Task: estimate the GGA-PBEsol result for gold-site platinum in orthorhombic Sn3CuAu2 (Cmcm) (with 12.5% platinum).
Answer: density of states within about 0.4 eV of the Fermi level 0.367 states/eV per atom

Q: What does HSE06 hybrid DFT give for N substituting for S (site 2 of 2) in BaHf4S8 (R-3m) (1 in 16)?
A: The density of states within about 0.4 eV of the Fermi level is 0.254 states/eV per atom.

Q: What does rVV10 give for Mn2Ga2S5 (P-3m1) (remark: not the ground state; doubtful: the moment doesn't fit the electron count, so bands are partly filled on this k-mesh)?
A: The density of states within about 0.4 eV of the Fermi level is 0.284 states/eV per atom, the spin polarisation near the Fermi level is 6.25 % and the largest spin moment on one atom is 4.188 μB.

Task: estimate the HSE06 hybrid DFT result for tetragonal Mo2MgSi2 (P4/mbm).
Answer: density of states within about 0.4 eV of the Fermi level 0.084 states/eV per atom

Q: What does HSE06 hybrid DFT give for palladium-site tungsten in 1T-PdTe2 (substitution level 1/9) (remark: doubtful: a missing or small moment may come from starting with too little spin, or none)?
A: The density of states within about 0.4 eV of the Fermi level is 0.443 states/eV per atom.

Task: estimate the GGA-PBEsol result for a neutral Au vacancy (12-fold site) in Au5AgGa (P4/mmm) (28-atom cell).
Answer: density of states within about 0.4 eV of the Fermi level 0.321 states/eV per atom

Task: estimate the DFT-LDA result for monoclinic Ni2V (C2/m).
Answer: density of states within about 0.4 eV of the Fermi level 0.873 states/eV per atom

Task: estimate the HSE06 hybrid DFT result for a neutral Ag vacancy in Ca2Pd3Ag (P63/mmc) (36-atom cell).
Answer: density of states within about 0.4 eV of the Fermi level 0.291 states/eV per atom

Task: estimate the r2SCAN meta-GGA result for Ge substituting for Ga (site 2 of 3) in Tb2CoGa8 (P4/mmm) (12.5% Ge) (remark: not the ground state).
Answer: density of states within about 0.4 eV of the Fermi level 0.501 states/eV per atom, spin polarisation near the Fermi level -31.58 %, net spin moment of the cell 11.81 μB and largest spin moment on one atom 6.023 μB

Task: estimate the vdW-DF-cx result for a neutral silicon-on-germanium antisite in orthorhombic TaTi3Ge2Si6 (C222) (supercell size: 24 atoms).
Answer: density of states within about 0.4 eV of the Fermi level 0.291 states/eV per atom

Q: What does r2SCAN+rVV10 give for a neutral Hf-on-Co antisite (site 2 of 3) in Hf3FeCo2 (P-3m1) (36-atom cell)?
A: The density of states within about 0.4 eV of the Fermi level is 0.530 states/eV per atom, the spin polarisation near the Fermi level is 39.55 %, the net spin moment of the cell is 13.75 μB and the largest spin moment on one atom is 1.323 μB.

Task: estimate the GGA-PBEsol result for a neutral Rh vacancy in RuRhAl2 (Fm-3m) (32-atom cell).
Answer: density of states within about 0.4 eV of the Fermi level 0.394 states/eV per atom

Q: What does GGA-PBEsol give for a neutral vanadium vacancy defect (site 4 of 5) in orthorhombic MoV11 (Immm) (supercell size: 24 atoms)?
A: The density of states within about 0.4 eV of the Fermi level is 1.482 states/eV per atom.

Task: estimate the r2SCAN+rVV10 result for orthorhombic AlGaIn4Sb6 (Pmm2) (remark: doubtful).
Answer: density of states within about 0.4 eV of the Fermi level 0.419 states/eV per atom

Task: estimate the vdW-DF3-opt1 result for magnesium-site tantalum in AlB2-type MgB2 (substitution level 1/18).
Answer: density of states within about 0.4 eV of the Fermi level 0.217 states/eV per atom

Q: What does GGA-PBEsol give for Sc5Te2 (Cmcm) (remark: doubtful: it relaxed to a cell whose proportions differ from the given one's by over 8%)?
A: The density of states within about 0.4 eV of the Fermi level is 1.018 states/eV per atom.

Q: What does SG4 give for orthorhombic RhNb (Pmma)?
A: The density of states within about 0.4 eV of the Fermi level is 0.909 states/eV per atom.

Q: What does r2SCAN meta-GGA give for zinc-site gallium in cubic Zn2HfMg (Fm-3m) (substitution level 1/16)?
A: The density of states within about 0.4 eV of the Fermi level is 0.343 states/eV per atom.

Q: What does r2SCAN meta-GGA give for a neutral tellurium vacancy defect (4-fold site) in monoclinic Sc4SbTe4 (C2/m) (supercell size: 27 atoms)?
A: The density of states within about 0.4 eV of the Fermi level is 0.507 states/eV per atom.

Q: What does r2SCAN+D3(BJ) give for Ga substituting for Zn in Mg5Zn4 (I4/mmm) (1 in 12)?
A: The density of states within about 0.4 eV of the Fermi level is 0.307 states/eV per atom.

Task: estimate the DFT-LDA result for S substituting for N in Hf3Zr3C4N2 (P-3m1) (1 in 6).
Answer: density of states within about 0.4 eV of the Fermi level 0.198 states/eV per atom

Task: estimate the r2SCAN meta-GGA result for orthorhombic Ir5Mo (Amm2).
Answer: density of states within about 0.4 eV of the Fermi level 0.782 states/eV per atom

Task: estimate the HISS result for molybdenum-site manganese in D019 Ir3Mo (substitution level 1/6).
Answer: density of states within about 0.4 eV of the Fermi level 0.344 states/eV per atom, spin polarisation near the Fermi level 2.12 %, net spin moment of the cell 4.724 μB and largest spin moment on one atom 4.330 μB

Q: What does HSE06 hybrid DFT give for B2 MgPd?
A: The density of states within about 0.4 eV of the Fermi level is 0.289 states/eV per atom.

Task: estimate the OFR2 result for cubic InCu4Pd (F-43m).
Answer: density of states within about 0.4 eV of the Fermi level 0.366 states/eV per atom

Q: What does rMS-RPBEl give for a neutral carbon interstitial in rhombohedral Cu2YMg4 (R-3m) (supercell size: 28 atoms)?
A: The density of states within about 0.4 eV of the Fermi level is 0.377 states/eV per atom.

Q: What does GGA-PBEsol give for a neutral La vacancy (next to 2 P, 1 Rh and 3 S) in La6RhP2S3 (C2/m) (36-atom cell)?
A: The density of states within about 0.4 eV of the Fermi level is 0.421 states/eV per atom.

Q: What does r2SCAN meta-GGA give for cubic Zn6W (Fm-3m) (remark: doubtful)?
A: The density of states within about 0.4 eV of the Fermi level is 0.480 states/eV per atom.

Q: What does DFT-LDA give for hexagonal Y5Sb3 (P63/mcm)?
A: The density of states within about 0.4 eV of the Fermi level is 0.816 states/eV per atom.

Task: estimate the GGA-PBEsol result for a neutral P vacancy in ZrFe4P2 (P42/mnm) (28-atom cell).
Answer: density of states within about 0.4 eV of the Fermi level 1.061 states/eV per atom, spin polarisation near the Fermi level 0.83 %, net spin moment of the cell 8.79 μB and largest spin moment on one atom 1.677 μB

Q: What does SOGGA give for the neutral rhodium self-interstitial in trigonal RhBa6Sb2 (P31m) (supercell size: 27 atoms)?
A: The density of states within about 0.4 eV of the Fermi level is 0.700 states/eV per atom.

Task: estimate the r2SCAN+SOC result for indium-site aluminum in cubic InBaO3 (Pm-3m) (substitution level 1/7).
Answer: density of states within about 0.4 eV of the Fermi level 0.863 states/eV per atom